First-principles data

[r²SCAN] Al2O3 (R-3c), corundum-type, under pure shear stress along [-1100] on (0001): shear force per unit deformed area at 1.4% shear strain = 2.11 GPa, shear force per unit deformed area at 3.5% shear strain = 5.29 GPa, shear force per unit deformed area at 7% shear strain = 10.5 GPa, shear force per unit deformed area at 10.5% shear strain = 15.2 GPa, shear force per unit deformed area at 14% shear strain = 19.2 GPa, shear force per unit deformed area at 17.5% shear strain = 22.0 GPa
[RPBE] LiTaO3 (R3c), LiNbO3 structure, sheared on the (0001) plane in the [2-1-10] direction, all other stresses zero: shear force per unit deformed area at 1.4% shear strain = 0.92 GPa, shear force per unit deformed area at 3.5% shear strain = 2.26 GPa, shear force per unit deformed area at 7% shear strain = 4.06 GPa, shear force per unit deformed area at 8.8% shear strain = 4.62 GPa, shear force per unit deformed area at 10.5% shear strain = 4.77 GPa, shear force per unit deformed area at 11.4% shear strain = 4.69 GPa